{"compound": "triclinic ordered Zn0.5Cd2.5WN4", "space_group": "P1", "method": "LDA", "remark": "doubtful: it includes the strain energy of another functional's geometry", "energy of mixing from Zn3WN4 and Cd3WN4 in the Pmn21 structure [meV/atom]": 5.316}